{"compound": "AlGeSm", "space_group": "#109", "method": "DFT-PBE", "density of states N(E) averaged over approximately E_F ± 0.2 eV [states/eV per atom]": 3.666, "spin polarization ratio near the Fermi energy [%]": 90.41, "highest spin magnetic moment among all atomic sites [Bohr magnetons]": 5.550}
{"compound": "B2 MgAg", "space_group": "Pm-3m", "method": "DFT-PBEsol", "density of states N(E) averaged over approximately E_F ± 0.2 eV [states/eV per atom]": 0.285, "average Fermi velocity [10⁵ m/s]": 12.87}